DFT results

[PBEsol] fluorite-type Al2Cu, -1.5% isotropic strain within the (001) plane (remark: without LO-TO splitting): highest Γ-point phonon frequency = 308 cm^-1
[PBE] rhombohedral ordered Sc0.5In0.5N (R-3m), at 4 GPa (remark: without LO-TO splitting): highest Γ-point phonon frequency = 579 cm^-1
[PBEsol] MgCdSSe (Pmm2), -2% biaxial strain in the (001) plane (remark: without LO-TO splitting): highest Γ-point phonon frequency = 334 cm^-1
[PBE] monoclinic Ge2Si (C2/m) (remark: without LO-TO splitting): highest Γ-point phonon frequency = 453 cm^-1
[r2SCAN+D3(BJ)-ATM] orthorhombic La4N2Se3 (Pnnm) (remark: without LO-TO splitting): highest Γ-point phonon frequency = 510 cm^-1
[PET-MAD-S 1.6 (machine-learned potential)] rhombohedral Ru-Pt compound RuPt (R-3m), under biaxial strain of +1% in the (0001) plane, other dimensions fixed (remark: without LO-TO splitting): highest Γ-point phonon frequency = 216 cm^-1
[MACE-MPA-0 (machine-learned potential)] monoclinic W2VGeSi5 (Cm) (remark: without LO-TO splitting): highest Γ-point phonon frequency = 386 cm^-1
[r2SCAN] AuCu3-type LaSn3, uniaxially strained by +1.5% along [001] (remark: without LO-TO splitting): highest Γ-point phonon frequency = 141 cm^-1
[PBEsol] cubic CdSe (cadmium selenide) (Fm-3m) (remark: without LO-TO splitting): highest Γ-point phonon frequency = 103 cm^-1; vs lab value: CdSe (phase not stated): zone-centre TO phonon 171 cm⁻¹ (77 K, A1, Raman scattering)
[MACE-MPA-0 (machine-learned potential)] rhombohedral Pt-Ag-Cu compound PtAgCu3 (R3m) (remark: without LO-TO splitting): highest Γ-point phonon frequency = 222 cm^-1
[SevenNet-0 (machine-learned potential)] trigonal GeZnO2 (P3m1) (remark: without LO-TO splitting): highest Γ-point phonon frequency = 484 cm^-1
[GFN1-xTB (tight binding)] rocksalt VC (Fm-3m) (remark: without LO-TO splitting): highest Γ-point phonon frequency = 432 cm^-1